Calculated properties

compound	symmetry	system	functional	result
hexagonal AlHfSi	No. 189	-	PET-OMAD-S (machine-learned potential)	volume 16.2 Å³ per atom
V3Mo5	P4/mmm	at 16 GPa	DFT (r2SCAN)	calculated band gap 0.00 eV
triclinic Cu4GeS3Se5SiZn2	No. 1	-	AM05	hole eff. mass (directional harmonic avg.) 0.316 m_0
tetragonal ordered Mg0.5Cd0.5Te	No. 115	+1.2% biaxial strain parallel to (001)	DFT (r2SCAN)	a-axis lattice constant 4.667 Å; c-axis length 6.375 Å; mass density 4.688 g/cc; average nearest-neighbor distance ⟨d_NN⟩ 2.814 Å; minimum first-shell coordination distance d_min of Cd 2.850 Å; longest center-to-vertex distance in the Cd coordination polyhedron 2.850 Å
monoclinic BLuS3	No. 12	-	r²SCAN+D3(BJ)-ATM+SOC	volume 17.3 Å³ per atom
L10 IrMn	P4/mmm	+2.25% uniaxial strain along [001]	DFT (r2SCAN)	electronic DOS in a window of about ±0.4 eV centered on the Fermi energy 1.132 states/eV per atom; largest normal-mode wavenumber at the simulation cell's Brillouin-zone center 243.7 1/cm; largest on-site spin moment 3.485 μB; elastic strain energy 3.552 meV/atom; longitudinal stress in uniaxial tension (+) or compression (−) 3.396 GPa
tetragonal As2In4PSb	No. 111	-	PET-OMAD-S (machine-learned potential)	ΔH_f -0.15 eV atom⁻¹
rhombohedral Sc2SeSi	No. 166	-	DFT-PBEsol	volume 19.8 Å³ per atom